Simulation summary

LAK on r2SCAN geometries run on amorphous InGaZnO4 with a low mass density of 5.53 g cm⁻³, O atom (bonded to 1 In, 1 Ga and 2 Zn; 2.55 Å from the defect) at an O vacancy (charge +2; the missing O was bonded to 2 In, 1 Ga and 1 Zn; nearest metals Zn at 2.2 Å, In at 2.5 Å, In at 2.6 Å, Ga at 3.0 Å and Ga at 3.3 Å) (remark: such values missed their lab check; a learned potential made the glass; includes a lasting rearrangement of the glass) finished: oxygen-17 quadrupolar coupling C_Q = -3.18 MHz